Computed values

PBEsol predicts that Ti3GeO8 in P2, No. 3 has a one-third of the trace of the high-frequency dielectric tensor of 6.806.
PBE gives ordered Ga0.2Al0.8As in I-4, No. 82 (remark: doubtful) an effective mass of electrons of 0.32 m₀.
LDA gives a lead dopant on an indium site (PbIn) (site 1 of 2) in ordered In0.5Al0.5As0.25Sb0.75 in R3m, No. 160 (1/8 substitution) a substitutional energy of 1.04 eV.
PBE predicts that a neutral nitrogen vacancy defect (VN) (next to 1 Hf and 5 Zr) in HfZr2N3 in I4/mmm, No. 139 (30 atoms per supercell) has a N(E) within ~0.4 eV of EF of 0.332 states/eV per atom.
r2SCAN predicts that Fe substituting for Co in CoNi3Si4 in Pm (under +2% of biaxial strain in the (100) plane (on the ordered crystal's own axes), 1 in 4) has a N(E) within ~0.4 eV of EF of 0.291 states/eV per atom.
PBEsol gives ordered CdIn0.5Ga1.5S4 in C2, No. 5 a harmonic mean of the directional hole effective masses of 0.480 m₀ and a formation energy referenced to the Ama2 phases of CdIn2S4 and CdGa2S4 of -9.782 meV atom⁻¹.
r2SCAN+rVV10 predicts that SnMoS2Se2 in P3m1, No. 156 has a cell length a of 3.448 Å and a c of 25.16 Å.
B3LYP gives a neutral tin antisite on the magnesium site (SnMg) in ordered Mg2Sn0.5Si0.5O4 in F-43m, No. 216 (28 atoms per supercell) a calculated HOMO-LUMO energy gap ΔEHL of 2.248 eV.